Computed values

rev-vdW-DF2 run on AlH₂Cl* → AlH₂* + Cl* on the Al-terminated RuAl(100) surface finished: breaking Al-Cl bond distance at the TS = 3.35 Å, magnitude of the imaginary vibrational wavenumber at the saddle point, slab kept rigid = 44 cm⁻¹, net QTAIM charge on the adsorbate in the transition state = -1.70 e, change in forward activation energy on including zero-point energy = -0.04 eV
rev-vdW-DF2 run on AlHCl₂* → AlHCl* + Cl* on the Al-terminated Al₃Ta(110) surface finished: breaking Al-Cl bond distance at the TS = 3.33 Å, magnitude of the imaginary vibrational wavenumber at the saddle point, slab kept rigid = 56 cm⁻¹, net QTAIM charge on the adsorbate in the transition state = -1.23 e, change in forward activation energy on including zero-point energy = -0.02 eV
rev-vdW-DF2 run on Al(CH₃)ClF* → Al(CH₃)F* + Cl* step on the Al-terminated γ-TiAl(110) slab finished: breaking Al-Cl bond distance at the TS = 3.13 Å, magnitude of the imaginary vibrational wavenumber at the saddle point, slab kept rigid = 66 cm⁻¹, net QTAIM charge on the adsorbate in the transition state = -1.30 e, change in forward activation energy on including zero-point energy = -0.01 eV
rev-vdW-DF2 run on the reaction AlClI* → AlI* + Cl* on Al/Rh-terminated RhAl(110) (remark: a lower path, on which other bonds change too, may exist) finished: breaking Al-Cl bond distance at the TS = 2.69 Å, magnitude of the imaginary vibrational wavenumber at the saddle point, slab kept rigid = 49 cm⁻¹, net QTAIM charge on the adsorbate in the transition state = 0.30 e, change in forward activation energy on including zero-point energy = -0.01 eV
rev-vdW-DF2 run on the reaction AlH(CH3)2Cl* → AlH(CH3)2* + Cl* on Al/Ni-terminated NiAl(110) finished: breaking Al-Cl bond distance at the TS = 2.44 Å, magnitude of the imaginary vibrational wavenumber at the saddle point, slab kept rigid = 76 cm⁻¹, net QTAIM charge on the adsorbate in the transition state = -0.82 e, change in forward activation energy on including zero-point energy = -0.01 eV
rev-vdW-DF2 run on reaction between surface-bound AlCl and H that leaves Al and HCl adsorbed on an Al₃Ti(110) surface terminated by aluminum finished: breaking Al-Cl bond distance at the TS = 2.73 Å, Cl–H distance in the transition state, forming bond = 1.57 Å, magnitude of the imaginary vibrational wavenumber at the saddle point, slab kept rigid = 781 cm⁻¹, net QTAIM charge on the adsorbate in the transition state = -0.38 e, change in forward activation energy on including zero-point energy = -0.12 eV
rev-vdW-DF2 run on surface decomposition of AlCl₂I* to AlClI* + Cl* on the Al termination of θ-CuAl₂(001) finished: breaking Al-Cl bond distance at the TS = 3.11 Å, magnitude of the imaginary vibrational wavenumber at the saddle point, slab kept rigid = 69 cm⁻¹, net QTAIM charge on the adsorbate in the transition state = -1.47 e, change in forward activation energy on including zero-point energy = -0.01 eV
rev-vdW-DF2 run on the reaction Al(CH3CH(CH2)CH3)Cl* → Al(CH3CH(CH2)CH3)* + Cl* on Al/Sc-terminated Al3Sc(111) finished: breaking Al-Cl bond distance at the TS = 3.14 Å, magnitude of the imaginary vibrational wavenumber at the saddle point, slab kept rigid = 43 cm⁻¹, change in forward activation energy on including zero-point energy = -0.01 eV
rev-vdW-DF2 run on the reaction Al(EtCp)Cl2* → Al(EtCp)Cl* + Cl* on Al/Co-terminated CoAl(110) finished: breaking Al-Cl bond distance at the TS = 2.56 Å, magnitude of the imaginary vibrational wavenumber at the saddle point, slab kept rigid = 70 cm⁻¹, net QTAIM charge on the adsorbate in the transition state = -0.88 e, change in forward activation energy on including zero-point energy = -0.01 eV
rev-vdW-DF2 run on decomposition of surface-bound Al(CH₃)Cl₂ to surface-bound Al(CH₃)Cl and chlorine adatom on Rh(211) finished: breaking Al-Cl bond distance at the TS = 2.59 Å, magnitude of the imaginary vibrational wavenumber at the saddle point, slab kept rigid = 84 cm⁻¹, net QTAIM charge on the adsorbate in the transition state = 0.51 e, change in forward activation energy on including zero-point energy = -0.01 eV
rev-vdW-DF2 run on decomposition of surface-bound AlCl₂ to surface-bound AlCl and chlorine adatom on Mo(321) finished: breaking Al-Cl bond distance at the TS = 2.46 Å, magnitude of the imaginary vibrational wavenumber at the saddle point, slab kept rigid = 37 cm⁻¹, net QTAIM charge on the adsorbate in the transition state = -0.28 e, change in forward activation energy on including zero-point energy = -0.01 eV
rev-vdW-DF2 run on conversion of AlCl* + H* to Al* + HCl* over the tungsten (110) surface finished: breaking Al-Cl bond distance at the TS = 3.52 Å, Cl–H distance in the transition state, forming bond = 1.39 Å, magnitude of the imaginary vibrational wavenumber at the saddle point, slab kept rigid = 43 cm⁻¹, net QTAIM charge on the adsorbate in the transition state = 0.51 e, change in forward activation energy on including zero-point energy = -0.05 eV